Task: estimate the DFT-r2SCAN result for MgYNi2Ga2 [C2/m].
Answer: volume 16.6 Å³ per atom

Q: What does DFT-PBEsol give for BaAg2SiS2Te2 [C2, #5]?
A: The volume is 26.0 Å³ per atom.

Task: estimate the HISS+SOC result for MgHfZn [P4/nmm, #129].
Answer: volume 19.5 Å³ per atom

Q: What does DFT-r2SCAN give for Ti4Zn [I4/mmm, #139] (-2.4% biaxial strain in the (100) plane)?
A: The volume is 16.1 Å³ per atom.